{"compound": "Ca2Sn2Bi", "space_group": "#65", "system": "NM calculation", "method": "r2SCAN+rVV10", "ρ [g cm⁻³]": 5.83, "cohesive energy (E_coh) [eV/atom]": 3.38, "density of states at the Fermi energy [per eV per atom]": 0.337}
{"compound": "Cu2InSe3", "space_group": "#9", "method": "HSE06+D3", "V/N [A^3/atom]": 22}
{"compound": "CaZn", "space_group": "#63", "method": "r²SCAN", "V/N [A^3/atom]": 26}
{"compound": "La2SnO5", "space_group": "#62", "system": "temperature: 300", "method": "HSE06", "largest principal value of the lattice thermal conductivity tensor at 300 K (HSE06, phonon BTE) [W/(m·K)]": 7.89, "mean lattice contribution to the thermal conductivity at 300 K with all elements monoisotopic (Boltzmann equation, HSE06) [W/(m·K)]": 5.09, "proportion of heat-carrying phonon scattering due to 4-phonon interactions at 300 K (Peierls-Boltzmann equation, HSE06 hybrid functional) [%]": 4.9, "κ-weighted median phonon MFP (HSE06, BTE, 300 K) [nm]": 68.2, "300 K lattice thermal conductivity (LTC) along a from the Peierls–Boltzmann equation using HSE06 [W/(m·K)]": 3.75, "HSE06-BTE κl ∥ b at 300 K [W/(m·K)]": 7.89}
{"compound": "In2AlN3", "space_group": "#36", "method": "r²SCAN", "hydrostatic charge constant (dh) [pC/N]": 0.8, "lowest principal piezoelectric d coefficient (E ∥ polar axis) [pC/N]": -3.4, "highest piezoelectric charge constant in shear [pC/N]": 9.5, "k²_max (thickness-shear mode) [%]": 7.0}
{"compound": "Zn5In2S8", "space_group": "#119", "method": "Boltzmann equation in r2SCAN", "proportion of κL due to wave-like phonon tunnelling at 300 K (Boltzmann equation, r2SCAN) [%]": 1.62, "lattice thermal conductivity anisotropy ratio κ_max/κ_min at 300 K (BTE, r2SCAN)": 1.08, "lattice thermal conductivity along the least conductive direction at 300 K (BTE, r2SCAN) [W/(m·K)]": 9.65, "⟨Γ/ω⟩ (phonon BTE, r2SCAN, 300 K) [%]": 1.58, "average lattice thermal conductivity at 300 K from the Boltzmann transport equation with r2SCAN [W/(m·K)]": 9.90}
{"compound": "caesium fluorochromate", "space_group": "#9", "method": "HSE06+D3", "formation energy from the elements [eV/atom]": -1.9}
{"compound": "(10-2)-oriented KAgHfTe3 surface", "space_group": "#11", "method": "r²SCAN", "E_surf [J/m^2]": 0.3}
{"compound": "Y4Ir7Si6", "space_group": "#229", "system": "start: r²SCAN", "method": "G₀W₀@r2SCAN", "τe at 2 eV (G₀W₀) [fs]": 11.2, "electron IMFP at 2 eV (G0W0) [nm]": 2.4, "inelastic lifetime τ of 2 eV holes in the G0W0 approximation [fs]": 6.9, "inelastic mean free path (IMFP) of 2 eV holes from G₀W₀ [nm]": 1.4, "electron IMFP at 5 eV (G0W0) [nm]": 1.1}
{"compound": "Ca3PbS4", "space_group": "#166", "method": "a fit to the RPA's screening (on r2SCAN's bands)", "screening parameter μ [Å⁻¹]": 1.26}
{"compound": "Ba2LuO4", "space_group": "#139", "method": "r²SCAN", "V/N [A^3/atom]": 18}
{"compound": "TaCoB2", "space_group": "Pnma", "system": "(112) surface, no spin", "method": "r²SCAN", "E_surf [J/m^2]": 3.2}
{"compound": "Sr3Ni2O6", "space_group": "#139", "method": "r²SCAN", "V/N [A^3/atom]": 13}
{"compound": "CaZn2P2", "space_group": "#164", "method": "r2SCAN+rVV10", "κL along the highest-κ direction at 300 K (r2SCAN, BTE) [W/(m·K)]": 7.99}
{"compound": "Zr2SiSb3", "space_group": "#11", "method": "r²SCAN", "width of the energy window where the principal components of Re ε differ in sign [eV]": 0.02, "C* value in CIELAB colour space": 1, "lightness in CIE L*a*b* colour space": 77, "redness (a*)": -1, "CIE b*": -1, "smallest principal value of ħω_p [eV]": 1.33}
{"compound": "SrCa3Hf4O12", "space_group": "#6", "method": "Meep, on r2SCAN with the gap of HSE06", "metalens zone efficiency at 365 nm [%]": 56.3}
{"compound": "MgTc", "space_group": "#221", "method": "r2SCAN+rVV10", "ρ [g cm⁻³]": 6.20, "E_compound − E_competing phases [meV per atom]": 530, "cohesive energy (E_coh) [eV/atom]": 3.71, "density of states at the Fermi energy [per eV per atom]": 0.65}
{"compound": "barite-type barium manganate(VI)", "method": "r²SCAN", "formation energy from the elements [eV/atom]": -2.2, "measured": "formation enthalpy -1225.9 kJ/mol (single crystal, 298 K)"}
{"compound": "Ca2PbSiN4", "space_group": "I-42m", "method": "r²SCAN", "rigidity modulus [GPa]": 22, "elastic modulus [GPa]": 62}
{"compound": "NiPdTe", "space_group": "#129", "method": "r²SCAN", "ρ [g cm⁻³]": 9.59, "E_compound − E_competing phases [meV per atom]": 100, "cohesive energy (E_coh) [eV/atom]": 3.84, "density of states at the Fermi energy [per eV per atom]": 0.73}
{"compound": "calcium selenite", "space_group": "#148", "method": "HSE06", "calculated band-gap energy [eV]": 5.9}
{"compound": "sulvanite-type copper tantalum selenide", "method": "HSE06, on the structure from r2SCAN+rVV10, of the electrons alone, at long wavelengths", "refractive index n (HSE06)": 2.479, "HSE06 birefringence": 0.000}
{"compound": "Na2CuAs", "space_group": "#63", "method": "r2SCAN+rVV10", "ρ [g cm⁻³]": 3.76, "E_compound − E_competing phases [meV per atom]": -28, "cohesive energy (E_coh) [eV/atom]": 2.81}
{"compound": "AgCu2SbS4", "space_group": "#31", "method": "r²SCAN", "rigidity modulus [GPa]": 23, "elastic modulus [GPa]": 62}
{"compound": "Sr2La2Cr3MoO12", "space_group": "C2/m", "method": "r²SCAN", "remark": "the magnetic order is undecided", "magnetic moment [μ_B/atom]": 0.1}
{"compound": "YVO2(SeO3)2", "space_group": "#14", "method": "r²SCAN", "Λ50 at 300 K (phonon BTE, r2SCAN) [nm]": 8.1, "mean κ_lat at 300 K with no phonon–isotope scattering (r2SCAN phonon BTE) [W/(m·K)]": 0.94, "four-phonon scattering fraction for heat-carrying modes at 300 K from the Boltzmann transport equation with r2SCAN [%]": 35.2, "κL along the highest-κ direction at 300 K (r2SCAN, BTE) [W/(m·K)]": 1.18}
{"compound": "(001)-oriented Hg4Te3Se surface", "space_group": "#115", "method": "r2SCAN+rVV10", "E_surf [J/m^2]": 0.2}
{"compound": "MgRh2P", "space_group": "#62", "method": "r²SCAN", "V/N [A^3/atom]": 14}
{"compound": "TaNb4C4", "space_group": "#87", "method": "r2SCAN+rVV10", "width of the energy window where the principal components of Re ε differ in sign [eV]": 0.00, "C* value in CIELAB colour space": 3, "lightness in CIE L*a*b* colour space": 78, "redness (a*)": 3, "CIE b*": 0.0, "smallest principal value of ħω_p [eV]": 3.84}
{"compound": "Hf3Mn2Ga6", "space_group": "#59", "method": "r²SCAN", "ρ [g cm⁻³]": 9.73, "E_compound − E_competing phases [meV per atom]": -12, "cohesive energy (E_coh) [eV/atom]": 4.33, "density of states at the Fermi energy [per eV per atom]": 0.49}
{"compound": "Ga2BiSb", "space_group": "#122", "method": "HSE06+D3", "V/N [A^3/atom]": 29}
{"compound": "TaSi", "space_group": "#62", "method": "r2SCAN, from the Fermi surface", "mean plasma energy ħω_p [eV]": 5.10}